Simulation summary

Crystal, System, Method, Remark, Lowest segregation energy relative to the same kind of site in bulk NiSi (negative if bound) [eV]
C replacing Si at a (011) twin boundary in NiSi (MnP-type), solute concentration per unit boundary area: 1.51 nm⁻², RPBE, not checked against measurements, -0.32